DFT results

1. amorphous HfO2 with 6.7 OH per nm², reaction Hf(NMe2)4 → HfC8H24N4(H)* (in which the surface's O-H bond parts, with what it took from the surface in brackets; Hf(NMe2)4 = tetrakis(dimethylamido)hafnium) at a full inhibitor layer of butylamine (bound by BuNH2 + OH* → C4H10N* + H2O; 4.2 per nm²), 1.19 nm² cell, gas at 10 Pa: transition-state theory on HSE06-D3(BJ)//r²SCAN+rVV10 (remark: not checked against measurements; a product has no bond to the surface, and might desorb; an unconfirmed saddle; one patch of a glass that a learned potential made; the product can fall back, so it assumes a further step that takes 1 s; with estimated vibrations) log10(r_net / s⁻¹) per site at 150 °C, competing reactions neglected -26.0, log10(r_net / s⁻¹) per site at 250 °C, competing reactions neglected -25.0, log10(r_net / s⁻¹) per site at 350 °C, competing reactions neglected -24.3
2. isolated Zn⁰–Zr⁰ atom pair, energetically most favorable electronic state identified: scalar-relativistic r²SCAN energy of the HOMO with the atoms 0.7 Å apart -3.99 eV, energy of the HOMO with the atoms 0.8 Å apart -3.77 eV, energy of the HOMO with the atoms 0.9 Å apart -3.73 eV, energy of the HOMO with the atoms 1 Å apart -3.66 eV, energy of the HOMO with the atoms 1.1 Å apart -3.54 eV, energy of the HOMO with the atoms 1.2 Å apart -3.37 eV
3. diamond cubic Si (space group Fd-3m), Ag on Si's site, charge +1, no free-carrier scattering: r²SCAN + T-matrix and Boltzmann transport (remark: this method missed its lab check on dopants that give free carriers; may not be converged in the phonon mesh; rough, as its electronic state depends on the k-points; sensitive to a small gap between the defect's levels) defect concentration for a 10% reduction in lattice thermal conductivity at room temperature 8.1e+17 cm^-3, defect concentration for a 50% reduction in lattice thermal conductivity at room temperature 2e+19 cm^-3
4. ZrO₂ (Pca2₁) doped with Ge at 6.25% of the cation sublattice, (111) film, -1% biaxial strain, Zr₃₀Ge₂O₆₄ SQS cell, homogeneous polarization switching with polar and spacer layers interchanged: r2SCAN (remark: the same calculation in r2SCAN+rVV10 missed its lab check; real films switch at far lower fields) forward intrinsic coercive field (maximum-slope estimate from the switching path) 5.1 MV/cm, ideal coercive field from the steepest point of the switching energy profile, backward 5.1 MV/cm
5. gas-phase reaction BeF2 → BeF + F: ωB97M(2)//PBE0-D3(BJ) (remark: not checked against measurements) bond-breaking enthalpy at 298 K 679.2 kJ/mol
6. clean Mo(110), ordered monolayer of the phosphonic acid C18H39O3P (R-PO(OH)2 → RPO3H* + ½ H2, R = octadecyl), coverage 3.58 molecules nm⁻², 1 per surface cell: r²SCAN+rVV10 on rev-vdW-DF2 geometries (remark: not checked against measurements) energy of reaction per attached molecule starting from the unfunctionalised substrate and the gas (negative if downhill) -4.31 eV, Φ_bare 4.76 eV
7. CH₂C(CH₂)CH₂O(ads) → CH₂C(CH)CH₂O(ads) + H(ads) on the Ru(101̄5) surface: rev-vdW-DF2 (remark: this method missed its lab check) activation energy from the adsorbed reactant 0.64 eV
8. polar Pca2₁ phase of ZrO₂ with 6.25 cat.% Gd and compensating vacancies on 1.56% of O sites, ε = +1% (biaxial), (001) film, Zr₃₀Gd₂O₆₃ SQS supercell, uniform P reversal along the tetragonal-mediated path: r2SCAN (remark: the same calculation in r2SCAN+rVV10 missed its lab check; real films switch at far lower fields) forward intrinsic coercive field (maximum-slope estimate from the switching path) 5.8 MV/cm, ideal coercive field from the steepest point of the switching energy profile, backward 4.2 MV/cm
9. bond-breaking step that turns adsorbed CH₃CC into adsorbed CH₂CC plus hydrogen adatom on Co/Si-terminated CoSi(100): r²SCAN+rVV10//rev-vdW-DF2 (remark: not checked against measurements; the slab's lower magnetic state isn't used) surface reaction energy ΔE, each adsorbate in its own cell 0.43 eV
10. polar Pca2₁ phase of HfO₂ with 3.12 cat.% Be and compensating vacancies on 1.56% of O sites, stress-free, Hf₃₁BeO₆₃ SQS supercell, one configuration: r²SCAN+rVV10 (remark: not checked against measurements) cell parameter a 5.232 Å, cell parameter b 5.032 Å, lattice constant c 5.033 Å
11. substrate-free ZrO₂ film with a thickness of 5 cation layers, cut parallel to the (111) plane of the polar Pca21 crystal, polar along c, added Cl⁻/H⁺ ion pairs at 1 per 46 Å² cell, anion on the positive face and cation on the negative: r²SCAN+rVV10 (remark: not checked against measurements) mean metal–OH distance for OH bonded to 2 metal atoms at the negative polar face 2.22 Å, mean q_Bader of OH bound to 2 cations (P− surface) -0.71 e
12. GaP, vacancy-assisted diffusion of substitutional Ge on Ga sites, path: the lowest for long-range travel, charge -2: PBEsol (remark: not checked against measurements) lowest principal value of the elastic dipole difference, saddle point minus orientation-averaged ground state (positive = expansive) -3.7 eV, middle principal value of the elastic dipole difference between the transition state and the orientational average of the ground state, positive for expansion -0.7 eV, largest eigenvalue of ΔPij = Pij(saddle) − ⟨Pij(ground state)⟩ averaged over orientations (positive for lattice expansion) 5.6 eV
13. aqueous-phase hydrolysis of the Ga-P linkage by H₃O⁺ in the Ga(OH)₂(H₂O)-PH₂ cluster representing GaP, 1 further explicit water, etchant at 1 mol/L, hydrolysis: LC-ωPBE-D3(BJ)/SMD//B3LYP-D4 (remark: this method missed its lab check; includes the metal's uptake of water; the metal may hold too few waters; with so few waters the separated reactants lie too high, so the etchant seems too reactive) Gibbs energy change ΔG for forming the prereaction complex from the separated reactants at 25 °C -18.9 kJ/mol, ΔG(TS1) vs. separated reactants (H transfer, 25 °C) 30.1 kJ/mol, ΔG of INT relative to isolated reactants at 25 °C (bond uncleaved, no new non-water ligand on the metal) -19.2 kJ/mol, ΔG(separated reactants → product complex) at 25 °C -9.5 kJ/mol
14. ZrNiBi (space group F4̄3m, cubic), cell and coordinates from the r²SCAN meta-GGA: r²SCAN + SOC + Boltzmann transport with a constant mean free path (remark: not checked against measurements) transverse orbital magnetoresistance Δρ/ρ at Bλ = 100 T nm (averaged over three axes) 0.43 %, transverse orbital magnetoresistance Δρ/ρ at Bλ = 1000 T nm (averaged over three axes) 12 %, orbital contribution to the longitudinal magnetoresistance at Bλ = 100 T nm, averaged over x, y and z 0.21 %, orbital contribution to the longitudinal magnetoresistance at Bλ = 1000 T nm, averaged over x, y and z 3.2 %
15. an In dangling bond (backed by two As and one O) with Si in place of the In near the interface of HfO2 on In-terminated InAs(001), 0.2 Å into the InAs from interface 1, the upper cation-terminated (001) face of InAs against HfO2: HISS (remark: one site in one model; one charge is only metastable; a nearby site is lower; a lower state of another sort isn't counted; its depth differs with its charge; the same calculation in HSE06 missed its lab check) trap energy ET − EV for the +2/+1 transition, with respect to the InAs valence band -0.66 eV
16. ring-C6 adsorbed on Si-terminated Mo3Si(110), ring-C6: a ring of bare carbon atoms: rev-vdW-DF2 (remark: this method missed its lab check) ΔE_form (ref. CH₄(g) and H₂(g)) 11.20 eV